When La5Al4 [C2/m] is calculated with r²SCAN, the formation energy is -0.4 eV/atom.